[r2SCAN] LaScGa2Al2(10-10) surface in #164, terminated by half a layer of LaSc over GaAl: perpendicular relaxation of the outermost lanthanum atoms away from the slab's central plane = -0.20 Å, perpendicular relaxation of the outermost scandium atoms away from the slab's central plane = -0.27 Å
[r2SCAN+rVV10 with HSE06 band edges] Hg2CdTe3 in Cc, Hg vacancy, site 4a at 0 0.08 0 (remark: further charges may be stable): ε(0/2-) − E_v = 0.12 eV, E_c − ε(0/2-) = 0.36 eV
[RPA+ on r2SCAN's orbitals] zincblende zinc monosulfide, interstitial tantalum (Ta_i) diffusion, q = +2, unpaired electrons: 3 (remark: If the spin changes on the way, to 1 unpaired electrons, the barrier in r2SCAN could be as low as 1.21 eV; If the spin changes on the way, to 1 unpaired electrons, the barrier in HSE06 could be as low as 1.48 eV; this method missed its lab check): E_mig for diffusion in three dimensions = 1.69 eV
[HSE06] ZnO (zinc monoxide) in #186, (10-10) facet, terminated by ZnO over ZnO, from the bulk band edges: EA = 4.47 eV; vs observed: ZnO (wurtzite, P63mc): electron affinity 4.35 eV